DFT results

PBEsol on r2SCAN+rVV10 geometries gives a free-standing (101) film of 8 cation layers cut from polar orthorhombic (Pca21) Hf0.5Zr0.5O2 (polar axis c, Hf and Zr in alternate planes, with 3 H2O taken up on each face and 1 × (H⁺ taken off on the positive face and H⁺ added on the negative face) per 37 Å² cell) (remark: not checked against measurements; the bare film is only metastable) an energy change from the bare film (per cell, taking up H2O, negative if favorable) of -9.306 eV.

PBEsol on r2SCAN+rVV10 geometries predicts that a Pca2_1 ZrO2 (011) slab in vacuum (8 cation layers) (polar c axis, coverage of 4 H2O per 38 Å² on each face) (remark: the same calculation in r2SCAN+rVV10 missed its lab check; includes the effect of the field from its faces' net charge; the bare film is only metastable) has an energy change from the bare film (per H2O taken up, negative if favorable) of -1.184 eV.

HSE06 on r2SCAN+rVV10 geometries gives a free-standing (100) film of 6 cation layers cut from polar orthorhombic (Pca21) HfO2 (polar axis c, with 2 × (O replaced by 2 F) on each face per 25 Å² cell) (remark: not checked against measurements; the bare film is only metastable) an energy change from the bare film (per O replaced by 2 F, taking up HF and giving off H2O, negative if favorable) of -2.052 eV and a change in ionisation energy from the bare film (from the bulk band edge, mean of both faces) of 1.55 eV.